{"compound": "α-quartz SiO2", "space_group": "P3221", "system": "Mg on Si's site next to interstitial H, net spin 0 μB at charge +1 and 1 μB at charge 0, in a metastable form at charge +1", "method": "HISS", "remark": "it has rearranged away from the named sites; a lower electronic state was found; one vibration describes it poorly; such values missed their lab check", "dimensionless Huang–Rhys coupling constant S for the defect relaxing in charge state +1 from its charge 0 geometry": 72, "effective mode energy in charge state +1, one-dimensional +1/0 configuration coordinate [meV]": 47, "dimensionless Huang–Rhys coupling constant S for the defect relaxing in charge state 0 from its charge +1 geometry": 210, "effective mode energy in charge state 0, one-dimensional +1/0 configuration coordinate [meV]": 25, "PL FWHM (0 K, electron capture, initial charge +1) [eV]": 0.94}